DFT results

Q: What does r²SCAN give for F on O's site next to Si on Ge's site in α-quartz GeO2 [P3121] (charge +1, C1 symmetry, local vibrational mode: the 4th highest of 9, in a phonon gap)?
A: The vibration angle of the defect's Si atom with respect to the c-axis is 36 deg.